Calculated properties

Within CCSD(T)//ωB97X-D3(BJ), gaseous AsH2(NiPr2) (name: (diisopropylamino)arsine) (remark: not checked against measurements; the ion is at best metastable) is found to have an ionization energy (adiabatic) of 7.40 eV, an electron affinity (adiabatic) of -0.57 eV and a VDE of the anion of 1.01 eV. Within r²SCAN+rVV10, a 5-layer stack of InSe in AbbA BccB AbbA CaaC AbbA stacking (sites lettered from the bottom, anions in capitals) (remark: not checked against measurements) is found to have an interlayer binding energy per interface of 14.89 meV/Å², a potential step ΔV (upper minus lower vacuum) of -0.5 mV and a vertical 2D polarization (up is positive) of -0.004 pC/m. Within HSE06 ΔSCF on r²SCAN geometries, a pair made of a Ge-on-Al substitution and a Zr-on-Al substitution in wurtzite AlN (P6₃mc) (charge 0, atom: Ge with 3 N at 1.96 to 1.98 Å, part of the defect) (remark: such values missed their lab check) is found to have a Ge 2p binding energy minus that of germanium substituting for aluminum in charge state +1 of -1.77 eV. Within r²SCAN+rVV10//rev-vdW-DF2, solid Cd(diglyme)(hfac)2 (molecular crystal, space group P-1, 4 formula units per primitive cell) (remark: the same calculation in rev-vdW-DF2 missed its lab check on differences between like compounds) is found to have a vibrationless sublimation energy Δ_subE at 0 K of 160.2 kJ mol⁻¹ and a ΔH_sub(298 K) of 154.1 kJ mol⁻¹. the aqueous oxidation of the Si-Si bond of SiH3-SiH3 (a cluster model of silicon) by H2O2 with HCl (3 further explicit waters, etchant at 1 mol/L, its parts already together, multistep oxidation) was studied in PBE0-D3(BJ)/SMD//B3LYP-D4 (remark: this method missed its lab check; the change with temperature is unreliable; the vibrations don't confirm a saddle), where its log10 of the Eyring rate constant per bond (s⁻¹) at 80 °C and 1 M preassociated etchant equals -8.6. a near-interface Si-O bond in HfO₂/SiO₂ on Si₀.₇₅Ge₀.₂₅(001) strained to the Si lattice (1.7 Å into the amorphous SiO2 from interface 1, the upper (001) face of Si0.75Ge0.25 against SiO2, total charge 0, reaction: among the atoms of Si-O + H2O, a step that breaks Hf-O and O-H and forms O-H and Si-O) was studied in RPBE (remark: one path at one site in one model; a more direct path may be much lower; an end point may not be fully relaxed; not checked against measurements), where its energy barrier from the initial state to the transition state equals 2.79 eV and its reverse barrier equals 0.46 eV. the surface reaction AlH(CH₃)Cl_ads → AlHCl_ads + CH₃_ads on Ni₂Al₃(101̄1), Al termination was studied in optB88-vdW//rev-vdW-DF2 (remark: this method puts whole depositions too far uphill), where its ΔE_rxn (species adsorbed separately) equals 0.13 eV. the reaction H2* → 2 H* on Ni/Si-terminated NiSi(111) precovered with 6.9 Cl per nm² (1.16 nm² cell) was studied in RPBE//rev-vdW-DF2 (remark: the layer rearranges into a higher form than its reference, and a lower one may exist; DFT didn't follow the whole path), where its reverse activation barrier from the separately adsorbed products equals 0.54 eV. Within GGA-PBEsol, 4-atom antimony cluster on the (111) surface of aluminum (unreacted with the surface) (remark: the same calculation in r2SCAN+rVV10 missed its lab check) is found to have a ΔE(upright or heaped − flat-lying) of 0.63 eV. the gas-phase conversion of Sn(CH₃O)₃Cl to Sn(CH₃O)₄ via protonolysis by CH₃OH with release of HCl was studied in PBE0-D3(BJ)//ωB97X-D3(BJ), where its enthalpy change of the reaction at 298 K equals 70.1 kJ mol⁻¹. Within HSE, Ti on Y's site in cubic Y2O3 (Ia-3) (charge 0, spin 1/2, on the Y site with 6 O at a mean 2.28 Å, about S6 symmetry, nucleus: O with 1 Ti at 2.15 Å and 3 Y at 2.28 to 2.32 Å, 2.15 Å from the atom with the most spin, mean of 6 alike) is found to have a ¹⁷O A-tensor eigenvalue of smallest magnitude of -2.17 MHz, a ¹⁷O principal hyperfine coupling constant (middle by magnitude) of 3.62 MHz, a ¹⁷O principal hyperfine coupling constant (largest in magnitude) of 3.72 MHz and a core spin-polarisation contribution to A_iso(¹⁷O) of 0.18 MHz. a freestanding (101)-oriented tetragonal Hf₀.₅Zr₀.₅O₂ (P42/nmc) thin film with a thickness of 5 cation layers (indexed on a 3.6 × 3.6 × 5.2 Å cell, Hf and Zr in alternate planes, with 4 HF taken up on each face per 45 Å² cell) was studied in r²SCAN+rVV10 (remark: not checked against measurements; the bare film is only metastable; it may have no barrier to the lower form; sensitive to the arrangement of H; only metastable), where its ionization potential change ΔI compared with the bare slab (bulk valence band top to vacuum level, both faces averaged) equals -0.73 eV. Within harmonic transition-state theory on r²SCAN+rVV10//rev-vdW-DF2, SiBr₂I₂(ads) → SiBrI₂(ads) + Br(ads) on tetragonal MoSi₂(110) (Mo/Si termination) (remark: the same calculation in rev-vdW-DF2 missed its lab check on barriers; the barrier may be too low, as DFT didn't follow the whole path) is found to have a log₁₀ of the forward rate constant kf (s⁻¹) at 200 °C of 9.6, a log₁₀ of the forward rate constant kf (s⁻¹) at 300 °C of 10.1, a log₁₀ of the forward rate constant kf (s⁻¹) at 400 °C of 10.5, a log10 of the backward rate constant in site⁻¹ s⁻¹ at 300 °C and unit coverages of 2.5 and a log10 γ at 300 °C, γ = reaction probability per gas-surface collision of 0.0. a shorted capacitor of wurtzite Al0.67Sc0.33N (0001) on Pt(111) and under Ti(0001) (8 cation planes thick, ordered alloy with zigzag chains of the rarer cation, fcc Pt and hcp Ti strained to fit the film, single domain, polarized toward the top interface) was studied in r²SCAN+rVV10 (remark: not checked against measurements; an electrode reconstructed; an interface reacted), where its film-center-to-bulk ratio of out-of-plane polarization equals 94 %. Within r²SCAN+rVV10, Te adatom on a freestanding 2H-WSe₂ monolayer is found to have a q at EF = E_VBM + Eg/2 of 0.00 e. Within HSEsol, a pair made of an Al-on-Ge substitution and an interstitial H atom in alpha-quartz GeO₂ (in its lowest form at each charge) (remark: the supercell may bias an open shell's anisotropy; not checked against measurements) is found to have a ∂E^f/∂ε_biax, (001) plane, tensile ε > 0, q = +1, EF = VBM of 10 meV/%, a strain derivative of the defect formation energy for uniaxial stress along [100] (tensile strain positive), charge state +1, EF at the VBM, minimum over defect orientations of -19 meV/% and a max ∂E_form/∂ε for [100] uniaxial stress, tension positive, maximum taken over orientations, charge state q = +1, εF = VBM of 15 meV/%. A C atom (in C10H10LaO3; bonded to H and 2 C; C-C 1.38 to 1.42 Å) of the adsorbed product of the step O-La(C5H5)2* + O3 → O-La(C5H5)(C5H5O3)* (earlier: LaCp3 binds at O-H and loses Cp as CpH) on α-cristobalite SiO2(101) with 4.9 single silanols per nm² (coverage 0.61 per nm²) was studied in r²SCAN ΔSCF on r²SCAN+rVV10 geometries (remark: not checked against measurements; the product may have lower forms; less sure, as electrons probably drifted into a level that the hole pulls down), where its core-level C 1s binding-energy shift (relative to C bonded to H, 2 C and La in gaseous LaCp3) equals 0.28 eV and its final-state (screening) part of the C 1s shift (relative to C bonded to H, 2 C and La in gaseous LaCp3) equals -0.47 eV. An In atom (bonded to 5 O; 3.01 Å from the defect) at interstitial H (charge -1; as H on metal; nearest metals In at 1.9 Å, Zn at 2.0 Å, In at 2.2 Å, In at 3.0 Å and In at 3.4 Å) in amorphous In-Zn mixed oxide with a molar In-to-Zn ratio of 1:1 was studied in HSE06 on r²SCAN geometries (remark: such values missed their lab check, which had only other elements; a learned potential made the glass; usually not the lowest form at this charge; includes a lasting rearrangement of the glass; the sign means little, as η is near 1), where its ¹¹⁵In quadrupolar coupling constant C_Q equals -118 MHz. the Langmuir–Hinshelwood step cyclo[CH(O)CHCHCHCH](a) + O(a) → cyclo[CCHCH(O)CHCH](a) + OH(a) over Rh(100) was studied in RPBE//rev-vdW-DF2, where its activation barrier with respect to the separately adsorbed reactants equals 1.54 eV. Within r²SCAN on HSE06 geometries, a pair made of an Y-on-Hf substitution and an Y-on-Hf substitution in monoclinic HfO₂ (charge -1, spin 1/2, about C1 symmetry, nucleus: O with 1 Hf at 2.09 Å and 2 Y at 2.26 to 2.33 Å, with the most spin) (remark: a lower, rearranged state exists; in a test radical the isotropic part was over 25% off the all-electron value) is found to have a Fermi contact hyperfine coupling a_iso of ¹⁷O of -80.1 MHz and an anisotropic ¹⁷O hyperfine coupling constant b (A∥ = a + 2b) of -105 MHz. A freestanding 1.12 nm (111) film of RuAl (Pm3̄m) (13 atomic layers, both faces Al-terminated, with 6.5 Cl atoms/nm² adsorbed in an ordered layer on the top face, 300 K, current along [10-1], by projection on atomic spheres) was studied in r²SCAN, where its layer-resolved ballistic conductance fraction (layer 11 from the top, Al plane) equals 0.6 %. A Zn atom (bonded to 4 O; 3.45 Å from the defect) at an O vacancy (charge 0; the missing O was bonded to 1 In, 1 Ga and 1 Zn; nearest metals Ga at 1.4 Å, Zn at 1.6 Å, In at 2.1 Å, Zn at 3.3 Å and Zn at 3.4 Å) in amorphous 5:1:3 indium-gallium-zinc oxide was studied in r²SCAN (remark: such values missed their lab check; a learned potential made the glass), where its ⁶⁷Zn NMR quadrupolar coupling parameter C_Q equals -20.3 MHz and its asymmetry parameter η of the electric field gradient tensor equals 0.62. an extra Mo atom in amorphous Zr2Al2O7 (charge +5, Fermi level at mid-gap, mean over cells' lowest sites) was studied in HSE06 on r²SCAN geometries (remark: not checked against measurements; a learned potential made the glass), where its solution energy with a gas-phase Mo atom as reference equals -4.54 eV. An O atom (neighbours Zn at 1.90 Å (which has 5 O), Zn at 2.00 Å (4 O), In at 2.13 Å (5 O); 2.42 Å from the defect) at an O vacancy with one H 2.4 Å away (charge -1; as H on metal; the missing O was bonded to 2 Ga and 1 Zn; the metals nearest to the vacant site are Zn at 1.4 Å, Ga at 1.4 Å, Ga at 2.0 Å, Zn at 3.4 Å and Zn at 3.7 Å) in a-InGaZnO₄ obtained at a quenching rate of 3 K ps⁻¹ was studied in r²SCAN ΔSCF (remark: not checked against measurements; a learned potential made the glass; it may ionize in a larger cell; metals trap two of the electrons, and in HSE06 such forms are almost never as stable as charge +1; without the cell's charged background, about 0.2 eV higher per unit of positive charge), where its O 1s XPS binding energy shift vs. the mean over O atoms in the defect-free film equals -1.16 eV. Within r²SCAN on r²SCAN+rVV10 geometries, a surface F atom (bonded to H and Zn; 0.7 Å above the adsorbate-free surface's top heavy atom; one of 2 alike) beside reacted acetic acid (split into C2H3O2 (on Zn) and H (on F)) on fluorinated wurtzite ZnO(0001), with 5.6 bridging F per nm² (coverage 0.92 per nm²) (remark: the slab has an unscreened polarization field; other products may be lower) is found to have a ground-state q_Bader(F) of -0.77 e, a final-state partial charge on F from Bader analysis, including the charge of the core hole of 0.01 e and an initial-state ΔBE(F 1s) range across like atoms (max − min) of 0.07 eV. Within HSE, a pair made of substitutional Sn and an interstitial H atom in α-Ge (at the measured lattice, charge -1, C3v symmetry, local vibrational mode: the 2nd highest of 2, a bend or wag of H across its bond to Ge, 2-fold degenerate) (remark: the cell may be too small) is found to have a harmonic vibrational frequency (64-site supercell, single k-point) of 803 1/cm. lone niobium adatom on suspended monolayer 1H-MoSe₂ with one Mo and three of its coordinating Se atoms missing, cut from the upper surface (where it lands from above) was studied in r²SCAN+rVV10, where its net atomic charge of Nb from Bader analysis equals 1.18 e, its Hirshfeld magnetic moment of Nb equals 0.20 Bohr magnetons, its total magnetisation equals 1 Bohr magnetons, its shortest Nb-Se distance equals 2.53 Å and its shortest Nb-Mo distance equals 2.72 Å. Within PBEsol on r²SCAN geometries, interstitial Cr in TaB2 (P6/mmm) (remark: not checked against measurements; it pushes an atom of B off its site) is found to have a dissolution energy of Cr, referenced to bulk Cr of 6.71 eV. A pair made of a Hf-on-Zr substitution and a Si-on-Zr substitution in m-ZrO₂ (charge 0, C1 symmetry, local vibrational mode: the 3rd highest of 3) was studied in r²SCAN (remark: the structure may be metastable in r2SCAN; may lie within the host's longitudinal optical band), where its mode kinetic energy fraction on the defect Si equals 0.35, its mode kinetic energy fraction on O at 1.66 Å from the defect's Si equals 0.22, its mode kinetic energy fraction on O at 1.67 Å from the defect's Si equals 0.19 and its mode kinetic energy fraction on O at 1.71 Å from the defect's Si equals 0.13. An ordered monolayer of the carboxylic acid C13H10O2 (R-COOH → RCOO* + ½ H2, R = biphenyl-4-yl) on clean Pt(111) (3.75 molecules per nm², 1 per cell) was studied in rev-vdW-DF2 (remark: this kind of calculation missed its lab check), where its monolayer thickness d between the uppermost atoms of the uncoated substrate and of the molecules, neglecting H equals 10.2 Å. H_i near the HfO₂/GaN(0001) interface (0.1 Å into the GaN from interface 2, the N face, (000-1), of GaN against HfO2, bonded to 1 N at charge +1, bonded to 2 Hf at charge -1) was studied in HSE (remark: one site in one model; one charge is only metastable; the H stays a proton, with its electrons on the stack's own atoms; this method missed its lab check; includes rebonding), where its vertical transition level relative to the valence band maximum of GaN, q = 0 → +1 equals 2.25 eV, its E_rel (q: 0 → +1, after the vertical transition) equals 1.58 eV and its configuration-coordinate difference ΔQ between the +1 and 0 charge states equals 15.4 amu^½ Å. Within r²SCAN+rVV10 on rescaled rev-vdW-DF2 geometries, F out-diffusion at the Cu(100) surface (the most weakly bound atom of an adsorbed layer of 5.1 F atoms/nm² (3 per cell), with the others left on the surface, from its most stable site 2.15 to 4.3 Å deep to that on the surface) (remark: not checked against measurements; metastable, as a structure with another adatom moved lies lower; a lower route may have been missed; a lower minimum on the inner side makes the barrier from there higher; the saddle leads to a state with another adatom moved) is found to have an overall barrier height excluding zero-point energy of 0.23 eV.